| compound | system | theory | remark | result |
|---|---|---|---|---|
| clean Si₀.₅Ge₀.₅(100) p(2x2) slab with tilted dimers | recoil ejection of Ge from the surface, kick 50° from the outward normal at a random open azimuth to the Ge atom, which has 2 Ge-Ge and 1 Ge-Si bonds to the surface and is outermost, 1.22 nm² cell at 0 K | HSE06 on r2SCAN geometries | not checked against measurements | energy to remove a neutral Ge atom to infinity without relaxation 5.56 eV |
| Si(111), with one H on each top Si atom, then modified (added H: 10.4 per nm²) | recoil ejection of SiH2 from the surface, kick along the outward normal to the group SiH2 as a whole, which has 2 Si-Si bonds to the surface and whose Si lies 1.48 Å below the highest atom, 1.15 nm² cell at 0 K | PBEsol on r2SCAN geometries | the same calculation in r2SCAN missed its lab check on differences between elements' cohesive energies | unrelaxed removal energy of neutral SiH₂ (all atoms fixed) 5.33 eV |